Calculated properties

When CuAl3P2Se2 (114) (P-4m2, tetragonal) (CuAl3P2Se2-terminated, with CuAl3P2Se2 beneath, from the bulk band edges) is calculated with HSE, the ionization energy is 5.69 eV.
We ran r²SCAN+rVV10 on Ba4TeSe2S (013) (Imma, orthorhombic) (terminated by half a layer of Ba, with Se3S beneath, from the bulk band edges) and found that its ionization energy is 3.77 eV.
We ran r²SCAN+rVV10 on Ag2HgGeTe3S (110) (Cm, monoclinic) (terminated by half a layer of Te, with Hg beneath, from the bulk band edges) and found that its ionization energy is 5.08 eV.
We ran r²SCAN+U on the (101) surface of FeVMoO7 (P-1) (ending in O (out of FeO2) over Mo, 2 O, O, FeO (out of FeO2) and 2 O, from the bulk band edges) and found that its ionization energy is 8.80 eV.
We ran HSE on a (100)-oriented surface of gallium aluminum phosphide (GaAl3P4) (P-43m, cubic) (terminated by Ga (out of GaAl), with 2 P beneath, from the bulk band edges) and found that its ionization energy is 5.72 eV.
When a (10-12)-oriented surface of indium aluminum oxide (InAlO3) (P6_3/mmc, hexagonal) (terminated by half a layer of O, with AlO beneath, from the bulk band edges) is calculated with HSE, the ionization energy is 8.93 eV.
When the (110) surface of Be2Si2As3P (C2) (ending in half a plane of As over Be, As and Si, from the bulk band edges) is calculated with HSE, the ionization energy is 5.05 eV.
When a (11-20)-oriented surface of GaF3 (gallium fluoride) (R-3c, rhombohedral) (terminated by 2 F, with F beneath, from the bulk band edges) is calculated with HSE, the ionization energy is 13.58 eV.